Calculated properties

According to HSE06-D3(BJ) on r2SCAN+rVV10 geometries, a free-standing graphene sheet with a six-atom vacancy (one ring), O substituted at its 6 edge sites and one H2 molecule on top (remark: r2SCAN+rVV10 missed its lab check on the few such cases measured; partly strain, at r2SCAN+rVV10's lattice constant) has a permeation transition-state energy relative to the gas phase of 0.010 eV and a permeation barrier height E(TS) − E(physisorbed) of 0.080 eV.